Simulation summary

Task: estimate the r²SCAN result for lutetium scandium sulfide (LuSc2S4) (C2/m) (remark: without LO-TO splitting).
Answer: maximum zone-center phonon frequency (no LO-TO splitting) 352 cm^-1

Q: What does GGA-PBEsol give for Ba2KSbO (P4/mmm) (remark: without LO-TO splitting)?
A: The maximum zone-center phonon frequency (no LO-TO splitting) is 286 cm^-1.